First-principles data

Compound	System	Theory	Electron affinity (EA) [eV]
GaAl2Sb3	film, in (11-20) orientation,, thickness ≈ 9 Å, indexed as {110} in the underlying cubic cell, Bi substituted for the outermost Sb	DFT (PBE)	3.80